Simulation summary

Formula; Symmetry; System; Theory; Result
ScCoC2; Amm2, #38; with the lattice vectors of YCoC2; LDA; "DOS within ~0.2 eV of EF 0.447 states/eV per atom; average electron speed at the Fermi level 2.611 10⁵ m/s"
MgPd5Se; P4/mmm, #123; -; HSE06; DOS within ~0.2 eV of EF 0.251 states/eV per atom
BaPtCuGe2; I-4m2, #119; -; LDA; DOS within ~0.2 eV of EF 0.575 states/eV per atom
Zr3PtPd2Al3; P-62m, #189; -; optB88-vdW; DOS within ~0.2 eV of EF 0.674 states/eV per atom
YPd2Al3; P6/mmm, #191; -; MGGAC; DOS within ~0.2 eV of EF 0.377 states/eV per atom
HfWS2Te2; P3m1, #156; -; r2SCAN; DOS within ~0.2 eV of EF 0.305 states/eV per atom
Cu2PbSe2Te; Imm2, #44; -; HSE06; DOS within ~0.2 eV of EF 0.281 states/eV per atom
TiNbC2; Pmm2, #25; with the lattice vectors of WNbC2; LDA; "DOS within ~0.2 eV of EF 0.827 states/eV per atom; average electron speed at the Fermi level 2.751 10⁵ m/s"
TiAg2; P6/mmm, #191; -; PBEsol; "DOS within ~0.2 eV of EF 0.826 states/eV per atom; average electron speed at the Fermi level 3.842 10⁵ m/s; Hill shear modulus 43.12 GPa; VRH Young's modulus 116.6 GPa; total energy with respect to the P4/nmm structure 85.35 meV/atom; polycrystalline Poisson's ratio ν (Hill average) 0.352"
Co2PdSn4; R-3m, #166; +0.75% (0001) biaxial strain; HSE03; "DOS within ~0.2 eV of EF 0.443 states/eV per atom; strain energy 1.305 meV/atom; mean in-plane stress (negative in compression) 1.412 GPa"
Cu2SnS3; Imm2; at 6 GPa; r2SCAN+SOC; DOS within ~0.2 eV of EF 0.028 states/eV per atom
PtRhCu2; Cmmm; on the lattice of PtAgCu2; OFR2; "DOS within ~0.2 eV of EF 1.506 states/eV per atom; average electron speed at the Fermi level 2.578 10⁵ m/s; near-EF spin polarization -9.88 %; largest single-site spin moment (m_max) 0.212 Bohr magnetons"
Heusler NbRu2Al; -; -1.6% axial strain in the [001] direction; WC; DOS within ~0.2 eV of EF 0.079 states/eV per atom
ZrPdAgSn; F-43m, #216; -; r2SCAN; "DOS within ~0.2 eV of EF 0.355 states/eV per atom; average electron speed at the Fermi level 6.565 10⁵ m/s"
BeAg2SnTe4; I-42m, #121; -; MS-B86bl; DOS within ~0.2 eV of EF 0.143 states/eV per atom
AgAs; P-3m1, #164; -; rMS-RPBEl; "DOS within ~0.2 eV of EF 0.407 states/eV per atom; average electron speed at the Fermi level 7.219 10⁵ m/s"
Ti3Zn2Ge; P4/mmm, #123; -; LDA (VWN); "DOS within ~0.2 eV of EF 0.968 states/eV per atom; largest single-site spin moment (m_max) 0.000 Bohr magnetons"
Mn4AlC; I422; -; r2SCAN; DOS within ~0.2 eV of EF 0.904 states/eV per atom
Y2HfN3; P-3m1, #164; -; mTASK; DOS within ~0.2 eV of EF 0.161 states/eV per atom
MnCo2Ga3; P4/mmm, #123; -3.6% biaxial strain in (110), no Poisson relaxation; PBEsol; "DOS within ~0.2 eV of EF 0.427 states/eV per atom; near-EF spin polarization -5.72 %; largest single-site spin moment (m_max) 2.088 Bohr magnetons; strain energy 43.47 meV/atom; mean in-plane stress (negative in compression) -18.01 GPa"
WAl2; Cmcm; -; MS-B86bl; DOS within ~0.2 eV of EF 0.273 states/eV per atom
Ti2Bi; I4/mmm; +3% biaxial strain in the (100) plane, other dimensions held; MS0; DOS within ~0.2 eV of EF 1.087 states/eV per atom
MgScNi4; F-43m, #216; -; r2SCAN; "DOS within ~0.2 eV of EF 0.743 states/eV per atom; ħω_p (directional average) 3.933 eV; ⟨ρλ⟩ (orientational average) 11.75 10⁻¹⁶ Ω m²"
AuAg5; P-62m, #189; -; SCAN; DOS within ~0.2 eV of EF 0.280 states/eV per atom